Simulation summary

With DFT-LDA, we obtain for the Cu2 Sc1 Y1(110) surface in P4/mmm (film 4.7 angstroms in thickness) an E_vac − E_F of 2.63 eV.